Compound; System; Theory; Remark; Result
missing C atom near the SiO2/4H-SiC(11-20) interface; interface 1, 6.9 Å deep in SiC (4H polytype), site with Si coordination number 4; HSE06 hybrid DFT; "one site in one model; this method missed its lab check"; isotropic Si-29 hyperfine coupling of the atom with the most spin (charge state -1) -320.9 MHz
an O vacancy with added F near the interface of orthorhombic Hf0.5Zr0.5O2(100) on amorphous SiO2; 0.6 Å into the amorphous SiO2 from interface 1; HSE06 hybrid DFT; "one site in one model; this method missed its lab check"; isotropic Si-29 hyperfine coupling of the atom with the most spin (charge state 0) -1266.5 MHz
a Si vacancy near the interface of nitrided SiO2 on Si(110); 8.4 Å into the Si from interface 1, at a site bonded to 4 Si; HSE06 hybrid DFT; "one site in one model; this method missed its lab check"; isotropic Si-29 hyperfine coupling of the atom with the most spin (charge state -1) -356.0 MHz
missing O atom near the interface of a HfSiO4 film on Si(001); interface 1: HfSiO4/top Si(001) face, depth into amorphous HfSiO4: 7.1 Å, site coordination: 2 Hf + 1 Si; HSE06 hybrid DFT; "one site in one model; this method missed its lab check"; isotropic Si-29 hyperfine coupling of the atom with the most spin (charge state +1) -704.4 MHz